Calculated properties

When In_Sn in SnSi₄C₅ in P3m1 (1 in 4) is calculated with DFT-PBEsol, the lattice constant a is 3.166 Å, the lattice constant c is 13.15 Å, the mean distance from the doped site to its 4 nearest neighbours is 2.126 Å and the change in volume per atom is -0.210 %.
We ran DFT-PBEsol on cobalt aluminum oxide (CoAlO₃) in R3̄ and found that its lattice constant a is 4.802 Å, its lattice constant c is 12.89 Å, its density is 5.180 g/cm³, its mean distance to the nearest neighbour is 1.870 Å and its shortest distance between two atoms is 1.861 Å.
We ran DFT-PBEsol on Li_Mg in perovskite MgCNi₃ (12.5% Li) and found that its lattice constant a is 3.765 Å, its mean distance from the doped site to its 12 nearest neighbours is 2.604 Å and its change in volume per atom is -0.658 %.
When Cd_Ga (site 2 of 2) in indium gallium aluminum nitride (In₃Ga₂AlN₆) in P3m1 (1 in 6) is calculated with DFT (r2SCAN), the lattice constant a is 3.365 Å, the lattice constant c is 16.56 Å, the mean distance from the doped site to its 4 nearest neighbours is 2.242 Å and the change in volume per atom is 1.915 %.